Compound & Space group & Case & observed & Method & Remark & Result \\
\hline
Mg2Si & Fm-3m & Cu substituting for Mg, 1 in 32 & - & r2SCAN meta-GGA & doubtful & substitution energy 1.18 eV \\
PtAl & - & film, in (110) orientation,, about 13 Å thick & - & DFT-LDA & - & computed band gap 0.00 eV \\
Rb3Ge3Br2ClI6 & Cm & - & - & MACE-MPA-0 (machine-learned potential) & - & volume 42.6 Å³/atom \\
CaF2-type NiSi2 & - & - & - & DFT-LDA & - & density of states within about 0.4 eV of the Fermi level 0.286 states/eV per atom \\
akdalaite (HAl5O8) & - & tin incorporated on the aluminum sublattice (site 2 of 3), 1 in 10 & - & r2SCAN meta-GGA & doubtful & largest spin moment on one atom 0.143 μB \\
B20 CoGe & P213 & - & - & PET-OMAD-S (machine-learned potential) & - & volume 11.9 Å³/atom \\
rocksalt KF(110) & - & 3.8 Å film & - & DFT (PBEsol) & - & mean distance to the nearest neighbour 2.458 Å; distance between the film's outermost nuclei 1.685 Å; shortest distance between two atoms 2.458 Å \\
Ag(10-11) & R-3m, No. 166 & 12.3 Å film & Ag (Fm-3m): work function 4.74 eV & DFT (PBEsol) & - & work function 4.53 eV \\
ordered In0.6Ga0.2Al0.2P(010) & Imm2, No. 44 & 6.0 Å film & - & rev-vdW-DF2 & - & electron affinity 5.10 eV \\
C54-TiSi2(010) & - & 10.3 Å film & - & DFT-LDA & - & density of states within about 0.2 eV of the Fermi level 0.525 states/eV per atom \\
InGa2SbAs2(11-20) & P3m1, No. 156 & 6.4 Å film & - & DFT (PBE) & - & computed smallest direct gap 0.666 eV \\
BaCa2NSb & P4/mmm, No. 123 & - & - & MACE-MPA-0+D3(BJ) (machine-learned potential) & doubtful: the cell and its end members may not have kept one structure & energy of mixing from Ca3NSb and Ba3NSb in the Pm-3m structure 108.4 meV/atom \\
ScIn3 & - & film, in (111) orientation,, about 13 Å thick, with Ga for the outermost In & - & DFT (PBE) & - & density of states within about 0.2 eV of the Fermi level 0.479 states/eV per atom \\
C14 CaMg2 & - & - & formation enthalpy -40.2 kJ/mol (Laves phase, 298 K, Sn solution calorimetry) & MACE-MPA-0 (machine-learned potential) & - & energy of formation -0.12 eV/atom \\
NiCuAl3 & P3m1, No. 156 & germanium incorporated on the aluminum sublattice (next to 6 Al, 2 Cu and 3 Ni), 1 in 18 & - & PET-OMAD-S (machine-learned potential) & - & substitution energy 0.62 eV \\
Sn2GeSSe5 & - & sheet & - & r²SCAN+rVV10 & doubtful & electron affinity 5.53 eV \\
BaSrSbVO6 & F-43m & - & - & DFT (PBEsol) & - & volume 12.8 Å³/atom \\
ordered Cd0.4Hg0.6Se0.4Te0.6 & Cm, No. 8 & - & - & DFT (PBEsol) & - & computed gap between filled and empty levels 0.000 eV \\
Ti2PdZn & P4mm, No. 99 & - & - & DFT (PBE) & - & density of states within about 0.2 eV of the Fermi level 0.678 states/eV per atom; mean Fermi velocity 3.050 10⁵ m/s; shear modulus (Hill average) 53.60 GPa; Young's modulus (Hill average) 141.6 GPa; elastic constant C11 170.8 GPa; elastic constant C12 110.9 GPa \\
MoN(110) & I4/mmm, No. 139 & 6.0 Å film & - & DFT (PBEsol) & - & density of states within about 0.2 eV of the Fermi level 0.277 states/eV per atom \\
Zr2Rh2BiSb(11-20) & R3m, No. 160 & 4.5 Å film & - & revPBE & doubtful: it includes the strain energy of another functional's geometry & surface energy 1.21 J/m2 \\
LiCrRu2 & Fm-3m & (110) surface, 6.2 Å film & - & DFT (PBE) & doubtful & work function 3.96 eV \\
ordered MgZnSn0.5Si0.5O4 & Imm2, No. 44 & - & - & r2SCAN meta-GGA & doubtful: two programs disagree under PBEsol & hole mass (harmonic mean over directions) 1.393 m_e \\
ordered Ga0.25In0.75N & P-43m, No. 215 & neutral vacant indium site, 32-atom cell & - & DFT (PBE) & - & mean outward shift of the defect site's first shell of neighbours 0.196 Å; largest shift of a host atom 0.201 Å \\